Computed values

crystal & system & method & remark & areal density of contacts from the film's O to the electrode's Ag [per nm²] & shortest length of contacts from the film's O to the electrode's Ag [Å] & mean length of contacts from the film's O to the electrode's Ag [Å] & areal density of contacts from the film's Zr to the electrode's Ag [per nm²] & shortest length of contacts from the film's Zr to the electrode's Ag [Å] & mean length of contacts from the film's Zr to the electrode's Ag [Å] \\
\hline
short-circuited Ag(111)/Pca2_1-ZrO$_{2}$(001)/Ag(111) heterostructure & 8 cation planes thick, fcc Ag strained to fit the film, abrupt single-domain model, polarization counted from cubic fluorite, at the interface that the polarization points away from & r2SCAN+rVV10 & not checked against measurements; the electrode is strained by up to 5.3%; the film reconstructed here & 8.8 & 2.21 & 2.33 & 15.0 & 3.24 & 3.59 \\